{"formula": "Pt7ZnSi2", "sg": "I4/mmm", "xc": "r2SCAN", "volume [Å3/atom]": 15.2}
{"formula": "Na2LiWO3F3", "sg": "R3", "xc": "PET-MAD-S 1.6 (machine-learned potential)", "C44 [GPa]": 28.87, "largest normal-mode wavenumber at the simulation cell's Brillouin-zone center [cm⁻¹]": 930.1, "Poisson's ratio (Voigt–Reuss–Hill average)": 0.279, "polycrystalline longitudinal sound velocity [km s⁻¹]": 4.445, "shear sound speed (polycrystalline) [km s⁻¹]": 2.462, "Θ_D (elastic) [K]": 353.9}
{"formula": "CuSnBi", "sg": "F-43m", "case": "In incorporated on the Sn sublattice (In_Sn), 1 in 8", "xc": "HSE06", "remark": "doubtful: it includes the strain energy of another functional's geometry", "substitution energy E_sub [eV]": -0.18}
{"formula": "BaSr2Te3", "sg": "C2/c", "xc": "PBEsol", "volume [Å3/atom]": 38.0}
{"formula": "Ti12SnPb3", "sg": "Imm2", "xc": "vdW-DF-C09", "mean density of states in a window of roughly ±0.4 eV centred on E_F [states/eV per atom]": 1.223}
{"formula": "CaAl2Te4", "sg": "Cccm", "xc": "r2SCAN", "unit-cell parameter a [Å]": 6.756, "b-axis length [Å]": 11.55, "c-axis lattice parameter [Å]": 11.56}
{"formula": "Sb2SSe2", "sg": "R3m", "case": "Cl substituting for S, 1 in 7", "xc": "SevenNet-l3i5 (machine-learned potential)", "remark": "doubtful: it includes the strain energy of another functional's geometry", "substitution energy E_sub [eV]": -0.99}
{"formula": "CsHf2Br9", "sg": "P2/c", "xc": "LDA", "calculated maximum gap around the Fermi energy [eV]": 3.005, "calculated E_gap (HOMO-LUMO) [eV]": 3.005}
{"formula": "L12 FePd3(311) surface", "case": "4.6 Å film", "xc": "PBEsol", "magnetic moment [μB/atom]": 1.09}
{"formula": "TaNb2C3", "sg": "C2/m", "case": "O incorporated on the C sublattice (O_C) (site 1 of 2), 1 in 18", "xc": "r²SCAN+rVV10", "remark": "doubtful", "substitution energy E_sub [eV]": -2.88}
{"formula": "CaPd7", "sg": "Fm-3m", "case": "neutral Ca vacancy, 32-atom cell, Pd-rich", "xc": "r²SCAN+SOC", "E_form [eV]": 0.97}
{"formula": "KNaAsH", "sg": "P3m1", "xc": "PBEsol", "volume [Å3/atom]": 23.9}
{"formula": "Ba3CaMg2(110) surface", "sg": "P4/mmm", "case": "9.0 Å film", "xc": "HISS+SOC", "calculated energy gap [eV]": 0.00}
{"formula": "Rb2ReFCl5", "sg": "I4mm", "case": "S incorporated on the Cl sublattice (S_Cl) (site 1 of 2), 1 in 20", "xc": "r²SCAN+D3(BJ)", "M_tot per cell [μB]": 9, "highest spin moment of any atom [μB]": 1.601}
{"formula": "Ti3TaRu4(110) surface", "sg": "P4/mmm", "case": "10.9 Å film", "xc": "PET-MAD-S 1.6 (machine-learned potential)", "surface formation energy [J/m2]": 2.62}
{"formula": "Hf4ZrN4", "sg": "I4/m", "case": "W incorporated on the Hf sublattice (W_Hf), 1 in 16", "xc": "r²SCAN+SOC", "remark": "doubtful: it includes the strain energy of another functional's geometry", "substitution energy E_sub [eV]": 3.21}
{"formula": "LiTl2SbCl6", "sg": "C2/m", "case": "Ti incorporated on the Sb sublattice (Ti_Sb), 1 in 4", "xc": "r2SCAN", "M_tot per cell [μB]": 1, "highest spin moment of any atom [μB]": 0.868}
{"formula": "In5AlPSb5", "sg": "P1", "case": "neutral vacancy on the In sublattice (V_In) (site 5 of 5), 36-atom cell, from the pure elements", "xc": "r²SCAN+D3(BJ)", "remark": "doubtful", "E_form [eV]": 2.35}
{"formula": "Ru2Ir3Zn", "sg": "P4/mmm", "xc": "r²SCAN+SOC", "mean density of states in a window of roughly ±0.2 eV centred on E_F [states/eV per atom]": 0.680}
{"formula": "3R β-CuCNS", "case": "Ru incorporated on the Cu sublattice (Ru_Cu), 1 in 8", "xc": "r²SCAN+rVV10", "M_tot per cell [μB]": 3, "highest spin moment of any atom [μB]": 1.641}
{"formula": "CdZn4O5(100) surface", "sg": "I-4", "case": "11.0 Å film", "xc": "WC", "electron affinity χ [eV]": 5.00}
{"formula": "HfTi4Mo3Si8", "sg": "Pmm2", "case": "Ge incorporated on the Si sublattice (Ge_Si) (site 2 of 4), 1 in 16", "xc": "PET-OMat-S (machine-learned potential)", "substitution energy E_sub [eV]": 0.20}
{"formula": "IrNi(100) surface", "sg": "I4_1/amd", "case": "3.6 Å film", "xc": "r2SCAN", "mean nearest-neighbour (NN) spacing [Å]": 2.455, "extent of the slab's atomic coordinates along the surface normal [Å]": 2.018, "shortest interatomic distance [Å]": 2.437}
{"formula": "Sr8ZnAg", "sg": "Cmmm", "xc": "HSE06", "Θ_D (elastic) [K]": 149.3}